Ru in P63/mmc, ordered alloy with Hf on 1 of 16 Ru sites, neutral Ru15Hf cell of symmetry P-6m2
functional: DFT (PBEsol)
mean a-axis lattice parameter in terms of the host cell: 2.710 angstrom
mean cell parameter c, normalised to the host cell: 4.304 angstrom

Mo in Im-3m, cubic, ordered alloy with lanthanum at a site fraction x = 1/16 on the molybdenum sublattice, Mo15La (Pm-3m), neutral cell
functional: RPBE
mean a-axis lattice parameter in terms of the host cell: 3.213 angstrom